Simulation summary

* α-neptunium, (010) slab, outermost layer Np, subsurface Np: r²SCAN γ_surf 2.03 J/m2